Computed values

We ran r2SCAN ΔSCF on r2SCAN+rVV10 geometries on a surface Mo atom (bonded to 10 Mo, and to C of the adsorbate; level with the adsorbate-free surface's top heavy atom; one of 2 alike) beside the adsorbed product of the step ZnEt2 → ZnEt* + Et* on bare Mo(110) (coverage 0.89 per nm²) (remark: its lab check passed, but had no case like this; the product may have lower forms) and found that its Mo 3d5/2 XPS peak position on a Fermi-referenced binding-energy scale calibrated with one measured line is 227.75 eV, its molybdenum 3d5/2 core-electron binding energy shift (ΔCEBE) from the same level in the substrate is -0.15 eV, its Mo 3d5/2 XPS shift due to initial-state effects, measured from the substrate's own peak is -0.01 eV and its ΔBE_final(Mo 3d5/2) vs. substrate peak is -0.14 eV.